First-principles data

Task: estimate the r²SCAN result for O6 Te1 Tl2 W1 (#160).
Answer: net spin moment 0.00 Bohr magnetons per atom

Task: estimate the r²SCAN result for Bi1 Hg3 Sr1 (#1).
Answer: net spin moment 0.00 Bohr magnetons per atom

Q: What does r²SCAN give for Ir3 Y5 (#193)?
A: The net spin moment is 0.00 Bohr magnetons per atom.

Q: What does r²SCAN give for LuHSe (P63/mmc)?
A: The net spin moment is 0.00 Bohr magnetons per atom.

Task: estimate the r²SCAN+rVV10 result for Na1 P5 Si2 (#12).
Answer: net spin moment 0.00 Bohr magnetons per atom

Q: What does r²SCAN give for As2 B1 Cu1 K2 (#63)?
A: The net spin moment is 0.00 Bohr magnetons per atom.

Task: estimate the r²SCAN+rVV10 result for Ac1 In1 La2 (#63) (remark: the magnetic order is undecided).
Answer: net spin moment 0.15 Bohr magnetons per atom

Q: What does r²SCAN give for BaSmCo2O6 (P4/mmm) (remark: 4f moments left out)?
A: The net spin moment is 0.44 Bohr magnetons per atom.

Task: estimate the r²SCAN result for Br2 F4 K1 Sb1 (#84).
Answer: net spin moment 0.00 Bohr magnetons per atom

Task: estimate the r²SCAN result for Rh1 Si1 Sr1 (#129).
Answer: net spin moment 0.00 Bohr magnetons per atom

Q: What does vdW-DF-cx give for Sr2Ag (I4/mmm)?
A: The net spin moment is 0.00 Bohr magnetons per atom.

Task: estimate the r²SCAN+rVV10 result for Br2 Cs1 In1 S1 (#62).
Answer: net spin moment 0.00 Bohr magnetons per atom

Task: estimate the r²SCAN+rVV10 result for Ge1 Na1 P1 (#160).
Answer: net spin moment 0.00 Bohr magnetons per atom

Q: What does GGA-PBEsol give for InGe3Si6 (I-4m2)?
A: The net spin moment is 0.00 Bohr magnetons per atom.

Task: estimate the r²SCAN result for Ca1 Mg1 N2 Ni2 (#115).
Answer: net spin moment 0.33 Bohr magnetons per atom

Q: What does r²SCAN give for F1 Ni2 Po2 (#166)?
A: The net spin moment is 0.00 Bohr magnetons per atom.

Q: What does r²SCAN+rVV10 give for Sc2NbAlC (P4/mmm)?
A: The net spin moment is 0.00 Bohr magnetons per atom.

Task: estimate the r²SCAN result for Co1 Ni1 Si6 Tb1 (#63) (remark: 4f moments left out).
Answer: net spin moment 0.00 Bohr magnetons per atom

Q: What does HSE give for Hg1 O6 Sr2 W1 (#225)?
A: The net spin moment is 0.00 Bohr magnetons per atom.

Task: estimate the GGA-PBEsol result for Mo7 Sc1 (#229).
Answer: net spin moment 0.00 Bohr magnetons per atom

Q: What does r²SCAN+rVV10 give for K6YBi3 (Imm2)?
A: The net spin moment is 0.00 Bohr magnetons per atom.

Task: estimate the r²SCAN result for CaPdBi (F-43m).
Answer: net spin moment 0.00 Bohr magnetons per atom

Q: What does r²SCAN give for Sc3 Yb1 (#221)?
A: The net spin moment is 0.71 Bohr magnetons per atom.

Task: estimate the r²SCAN result for Ag2 Bi1 S4 Y1 (#166).
Answer: net spin moment 0.00 Bohr magnetons per atom